crystal	space group	case	functional	remark	formation energy E_f [eV]
IrTa₇	Pm-3, No. 200	neutral Ir antisite on the Ta site (Ir_Ta) (12-fold site), 32-atom cell, Ir-rich	r2SCAN	-	-2.66
Ca3GeN	Pm-3m	neutral Ge-on-N antisite, 35-atom cell, from the pure elements	HSE06	doubtful: it includes the strain energy of another functional's geometry	3.50
PbScBa₂O₆	Fm-3m, No. 225	neutral Ba vacancy defect (v_Ba), 30-atom cell, from the pure elements	HSE06	doubtful: it includes the strain energy of another functional's geometry	11.18
Y2ZnGa3	P3m1	neutral Y vacancy (site 1 of 2), 24-atom cell, from the pure elements	HSE06	doubtful: it includes the strain energy of another functional's geometry	2.57
Zn₂HgPbTe₄	Pmm2, No. 25	neutral Pb self-interstitial (Pbᵢ), 32-atom cell, from the pure elements	vdW-DF3-opt2	doubtful: it includes the strain energy of another functional's geometry	0.86
SnCrO₂	R-3m, No. 166	neutral Cr vacancy defect (v_Cr), 28-atom cell, from the pure elements	MS-PBEl	doubtful: it includes the strain energy of another functional's geometry	4.66
CuMg₂Ca₂P₃	P6₃/mmc, No. 194	neutral Ca vacancy defect (v_Ca), 48-atom cell, from the pure elements	r2SCAN	-	4.67
Zr₄HfSe₇Te₃	P3m1, No. 156	neutral Zr vacancy defect (v_Zr) (site 4 of 4), 45-atom cell, from the pure elements	MS1	doubtful: it includes the strain energy of another functional's geometry	7.67
infinite-layer barium cuprate	-	neutral Ba vacancy defect (v_Ba), 32-atom cell, from the pure elements	SevenNet-0 (machine-learned potential)	-	6.82
Sn₄PtRh₃Ca₂	P-4m2, No. 115	neutral Rh vacancy defect (v_Rh) (5-fold site), 30-atom cell, from the pure elements	HSE06	doubtful: it includes the strain energy of another functional's geometry	1.37
TaSi₂C₃	I-4m2, No. 119	neutral H in an interstitial position (Hᵢ), 30-atom cell, from the pure elements	PET-OMat-S (machine-learned potential)	-	0.48
WCr4Al	F-43m	neutral He interstitial, 24-atom cell, from the pure elements	r2SCAN	-	5.11
HfNbPtS6	P3m1	neutral Pt interstitial, 36-atom cell, from the pure elements	r2SCAN+rVV10	-	0.75
MgRuAs	Pnma	neutral Mg-on-Ru antisite, 24-atom cell, from the pure elements	r2SCAN-L	doubtful: it includes the strain energy of another functional's geometry	0.72
Cu₂PdSc₈	C2/m, No. 12	neutral Cu antisite on the Sc site (Cu_Sc) (site 1 of 4), 33-atom cell, from the pure elements	PBEsol	-	0.25
CuFe₂Sc₅	Fmmm, No. 69	neutral Sc vacancy defect (v_Sc) (5-fold site), 32-atom cell, from the pure elements	PBEsol	doubtful: the cells may be in different spin or electronic states, so their differences needn't come from the stated change	2.20
MoMg₃O₆	R-3, No. 148	neutral Mg self-interstitial (Mgᵢ), 40-atom cell, from the pure elements	PBEsol	-	-0.42
Zn₂PdMg₅	Fmmm, No. 69	neutral Mg vacancy defect (v_Mg) (6-fold site), 32-atom cell, from the pure elements	PBEsol	-	0.60
CaC₆	P6₃/mmc, No. 194	neutral C vacancy defect (v_C), 42-atom cell, Ca-rich	r2SCAN	-	3.57
Sn₃ZnPt₄Ca₂	P-4m2, No. 115	neutral Ca vacancy defect (v_Ca), 30-atom cell, from the pure elements	rev-vdW-DF2	doubtful: it includes the strain energy of another functional's geometry	3.00
Al₅ScN₆	P-4m2, No. 115	neutral Sc vacancy defect (v_Sc), 48-atom cell, from the pure elements	r2SCAN	-	9.14
Y₃Ca₂S₆	C2/m, No. 12	neutral Xe in an interstitial position (Xeᵢ), 33-atom cell, from the pure elements	MACE-MPA-0 (machine-learned potential)	-	2.46
ditungsten trinitride (W₂N₃)	Cm, No. 8	neutral W self-interstitial (Wᵢ), 30-atom cell, W-rich	r2SCAN+SOC	doubtful: it includes the strain energy of another functional's geometry	2.09
Hg₃Cd₃Se₂Te₄	P1, No. 1	neutral Cd vacancy defect (v_Cd) (site 2 of 3), 24-atom cell, from the pure elements	PBEsol	-	1.93